Simulation summary

crystal & system & functional & remark & percentage of sites favoring the +2 charge state energetically [%] & percentage of sites favoring the 0 charge state energetically [%] \\
\hline
oxygen vacancy in amorphous indium–lanthanum oxide (In:La atomic ratio 5:1) & 12 electron-trapping sites sampled, Fermi level at the CBM & HSE06 & a learned potential made the glass; not checked against measurements & 83 & 17 \\
an O vacancy in amorphous In-Y oxide (In:Y = 5:1) & 11 sampled sites that can trap electrons, Fermi level at the conduction band minimum & HISS & a learned potential made the glass; not checked against measurements & 55 & 45 \\